At the PBE0 level, Li4SO3H4 (Pm, no. 6) shows a maximum zone-centre vibrational frequency of the computational cell of 3780 1/cm.
At the PBEsol+D3(BJ) level, KSr2O6I (R-3) shows an average volume per atom of 14.8 Å^3/atom.
According to HSEsol, ZrAuAl (P63/mmc, no. 194) (-1.5% uniaxial strain parallel to [11-20]) has a frequency of the lowest Γ-point optical mode (negative values denote imaginary frequencies) of -128.4 1/cm.
According to DFT-HSE06, BeHgPb2As4 (I-42m) has an average volume per atom of 26.3 Å^3/atom.
At the r2SCAN+rVV10 level, Y2Zn2AsSbO2 (P4mm, no. 99) shows a calculated E_g^dir of 1.107 eV.
At the DFT-HSE06 level, SiGeN2O (P1) (+1.5% biaxial strain in the (001) plane) shows a calculated bandgap energy of 5.01 eV.
At the PET-OMat-S (machine-learned potential) level, Sc4Nb4Sn3Ge (I4mm) shows an average volume per atom of 21.2 Å^3/atom.
According to DFT-PBEsol, LuZnPO (R-3m, no. 166) (-0.8% uniaxial strain parallel to [1-100]) (remark: without LO-TO splitting) has a highest Γ-point phonon frequency of 479 1/cm.
At the DFT-PBEsol level, SbB3O6 (C2, no. 5) shows a formation energy of -2.23 eV per atom.
At the DFT-PBEsol level, antifluorite Mg2Si (+2% biaxial (111) strain at constant perpendicular cell length) shows a frequency of the lowest Γ-point optical mode (negative values denote imaginary frequencies) of 245.9 1/cm.
According to DFT-r2SCAN, BaPdZn2Si (I4mm, no. 107) (sheared by +3% between the [110] and [001] axes) has a DOS near E_F (about ±0.2 eV) of 0.430 states/eV per atom, an energy difference ΔE with respect to the unstrained lattice of 2.076 meV per atom and a σ_shear of 1.098 GPa.
At the DFT-r2SCAN level, GaAl3P2Sb2 (P-4m2, no. 115) (+2% axial strain along [001] at fixed cross-section) shows a calculated E_g^dir of 1.168 eV.
According to HISS, Sn3Ge2Si3 (P3m1, no. 156) (external pressure of 1.5 GPa) has a calculated bandgap energy of 0.00 eV.
At the DFT-PBEsol level, MoAu2Cu (P4mm, no. 99) shows a frequency of the lowest Γ-point optical mode (negative values denote imaginary frequencies) of 60.98 1/cm.
At the DFT-HSE06 level, TiVP (P-62m, no. 189) (remark: doubtful: it includes the strain energy of another functional's geometry) shows a formation energy of -1.13 eV per atom.
According to mBEEF, Hf2InN (R-3m, no. 166) (remark: doubtful: it includes the strain energy of another functional's geometry) has an energy relative to the P63/mmc phase of 40.15 meV per atom.
At the DFT-PBEsol level, CsRbK2I4 (P2/m, no. 10) shows a bulk modulus of 11 GPa.
At the DFT-r2SCAN level, Zn2PdPt3Si4 (C2, no. 5) shows a formation energy of -0.50 eV per atom.
According to DFT-PBEsol, BiAlS3 (P21/m, no. 11) has a calculated E_g^dir of 1.369 eV.
According to PET-OMat-S (machine-learned potential), CsRb2KH4 (P4/mmm, no. 123) (biaxial ε_∥ = -3%, (001) plane) has an energy difference ΔE with respect to the unstrained lattice of 4.781 meV per atom and a mean in-plane stress (negative in compression) of -0.972 GPa.
According to DFT-r2SCAN, Ti4WV3C4 (R3m, no. 160) has a crystal density of 6.570 g cm⁻³, a ⟨d_NN⟩ of 2.047 Å, a cell length a of 5.947 Å, a c of 14.26 Å and an average nearest-neighbor distance at the 3-coordinate W site of 2.136 Å.
At the rVV10 level, HfSnSe3Te (P3m1) shows a DOS near E_F (about ±0.2 eV) of 0.131 states/eV per atom, a Voigt–Reuss–Hill shear modulus of 17.35 GPa, a Young's modulus (Voigt–Reuss–Hill average) of 44.24 GPa, an elastic stiffness constant C11 of 88.67 GPa, an elastic stiffness constant C12 of 25.60 GPa and an elastic stiffness constant C13 of 14.62 GPa.
At the DFT-HSE06 level, NaLa2CsTe4 (P2/m, no. 10) (lattice fixed to that of NaLa2TlTe4) shows a calculated E_g^dir of 2.058 eV.
According to PET-OMat-S (machine-learned potential), AgB (R-3m) has an average volume per atom of 12.3 Å^3/atom.